In5Ga2Sb7 (space group R3m, rhombohedral) | HSE12 | theoretical band gap: 0.35 eV
TiWRu3Co2Ni (space group I212121, orthorhombic), at 4 GPa | MACE-MPA-0 (machine-learned potential) | volume: 12.9 Å³/atom